Crystal & Space group & Case & Theory & Remark & Result \\
\hline
In₅GaAs₄Sb₂ & P3m1 & Ge_As defect (site 1 of 4), 1/12 substitution & BEEF-vdW & - & calculated energy gap between occupied and unoccupied states 0.000 eV \\
In₃Al₃P₄Sb₂ & P1 & Sbᵢ× defect, calculated in a cell of 48 atoms & PBEsol & - & calculated energy gap between occupied and unoccupied states 0.000 eV \\
ordered In₀.₃₇₅Ga₀.₆₂₅P₀.₈₇₅As₀.₁₂₅ & Pmm2 & In_P× defect (site 1 of 7), calculated in a cell of 32 atoms & LDA & - & calculated energy gap between occupied and unoccupied states 0.000 eV \\
MgCd₂SSe₂ & P3m1 & Bi_Se defect (next to 3 Cd and 3 Mg), 1/18 substitution & PBEsol & doubtful: the moment doesn't fit the electron count, so bands are partly filled on this k-mesh & calculated energy gap between occupied and unoccupied states 0.000 eV \\
Bi₂Sb₄SeTe₈ & P3m1 & Bi_Te× defect (site 3 of 8), calculated in a cell of 45 atoms & LDA & - & calculated energy gap between occupied and unoccupied states 0.000 eV \\
chalcopyrite AgInS2 & I-42d & Ir substituting for Ag, 1 in 8 & r2SCAN+rVV10 & doubtful: the moment doesn't fit the electron count, so bands are partly filled on this k-mesh & calculated energy gap between occupied and unoccupied states 0.000 eV \\
Ga₄As₃Bi & Amm2 & Ge_As defect (site 1 of 2), Ge doping level: 4.17% & r2SCAN & - & calculated energy gap between occupied and unoccupied states 0.000 eV \\
In₃Al₄AsSb₆ & R3m & Sbᵢ× defect, calculated in a cell of 42 atoms & HSE06 & - & calculated energy gap between occupied and unoccupied states 0.000 eV \\
InBiO₄ & Cmmm & N_O defect (next to 2 Bi and 1 In), 1/16 substitution & B1WC & doubtful: the moment doesn't fit the electron count, so bands are partly filled on this k-mesh & calculated energy gap between occupied and unoccupied states 0.000 eV; cell spin magnetic moment 1.248 Bohr magnetons; largest atomic spin magnetic moment 0.758 Bohr magnetons \\
In₂GaAs₂Sb & I4̄m2 & - & MS-PBEl & - & calculated energy gap between occupied and unoccupied states 0.000 eV \\
zinc-blende HgSe & F-43m & Be substituting for Hg, 1 in 16 & vdW-DF3-opt1 & - & calculated energy gap between occupied and unoccupied states 0.000 eV \\
Mg3BN3 & P63/mmc & Te substituting for B, 1 in 6 & PBEsol & - & calculated energy gap between occupied and unoccupied states 0.150 eV \\
Ta₂Nb₄VN₇ & P6̄m2 & - & PBEsol & - & calculated energy gap between occupied and unoccupied states 0.000 eV \\
NaSrCuF₆ & P312 & Cuᵢ× defect, calculated in a cell of 27 atoms & DD-r2SCANH & doubtful: the k-mesh, or the interpolation on it, may be too coarse & calculated energy gap between occupied and unoccupied states 1.028 eV \\
In2BAs3 & P3m1 & Cd substituting for In (site 4 of 4), 1 in 16 & HSE06 & doubtful: a hybrid seldom loses a moment, so this one has probably kept a false state from its start & calculated energy gap between occupied and unoccupied states 0.000 eV; cell spin magnetic moment 0.011 Bohr magnetons; largest atomic spin magnetic moment 0.002 Bohr magnetons \\
FeC₆N₆H₈O₂ & C2/m & - & TM & - & calculated energy gap between occupied and unoccupied states 0.612 eV \\
Y₂CuS₂Te₂O₁₄ & P1̄ & - & HSE06 & - & calculated energy gap between occupied and unoccupied states 4.122 eV; largest atomic spin magnetic moment 0.774 Bohr magnetons \\
ordered Ta₀.₁₂₅Nb₀.₈₇₅As₀.₃₇₅P₀.₆₂₅ & C2 & V_As× defect (next to 4 Nb and 2 Ta), calculated in a cell of 32 atoms & r2SCAN & - & calculated energy gap between occupied and unoccupied states 0.000 eV \\
h-gallium(II) telluride & - & Cd_Te defect, 1/16 substitution & r2SCAN+D3(BJ) & - & calculated energy gap between occupied and unoccupied states 0.000 eV \\
LiCoSO4F & P-1 & - & AM05 & - & calculated energy gap between occupied and unoccupied states 0.000 eV \\
ordered Sn₀.₀₆₂₅Ge₀.₇₅Si₀.₁₈₇₅ & Pm & Al_Ge defect (site 9 of 12), 1/24 substitution & r2SCAN+rVV10 & - & calculated energy gap between occupied and unoccupied states 0.000 eV \\
enargite-type copper thiophosphate & - & Te_Cu defect (site 1 of 2), 1/12 substitution & PBEsol+D3(BJ) & - & calculated energy gap between occupied and unoccupied states 0.083 eV \\
α-PbO2 & Pbcn & S substituting for O, 1 in 16 & HSE06 & - & calculated energy gap between occupied and unoccupied states 0.163 eV \\
tolovkite (IrSbS) & - & F_S defect, 1/8 substitution & DSH & - & calculated energy gap between occupied and unoccupied states 0.000 eV \\
SnSi₂ & P2/m & V_Si× defect (site 1 of 4), calculated in a cell of 24 atoms & HSE06 & - & calculated energy gap between occupied and unoccupied states 0.000 eV \\
zircon-type hafnium orthosilicate & - & Ru_Hf defect, 1/8 substitution & HSE06 & - & calculated energy gap between occupied and unoccupied states 2.688 eV; cell spin magnetic moment 4 Bohr magnetons; largest atomic spin magnetic moment 3.044 Bohr magnetons \\
Si₄C & C2 & V_C× defect, calculated in a cell of 40 atoms & r2SCAN & - & calculated energy gap between occupied and unoccupied states 0.052 eV \\
Ga₃Al₅N₇P & P3m1 & Er_Al defect (site 2 of 5), 1/15 substitution & HISS & - & calculated energy gap between occupied and unoccupied states 0.000 eV \\
magnesium iron hexahydride & Fm3̄m & V_Mg× defect, calculated in a cell of 36 atoms & PBEsol0 & - & calculated energy gap between occupied and unoccupied states 0.871 eV; cell spin magnetic moment 2 Bohr magnetons; largest atomic spin magnetic moment 0.600 Bohr magnetons \\
CoGeTe & Pbca & - & LDA & - & calculated energy gap between occupied and unoccupied states 0.046 eV \\
ordered In₀.₈₇₅Al₀.₁₂₅Sb & P1 & V_Sb× defect (site 3 of 8), calculated in a cell of 32 atoms & HSE06 & - & calculated energy gap between occupied and unoccupied states 0.000 eV \\
AuCuGa₂O₄ & P6̄m2 & Ni_Cu defect, 1/4 substitution & r2SCAN & - & calculated energy gap between occupied and unoccupied states 0.072 eV \\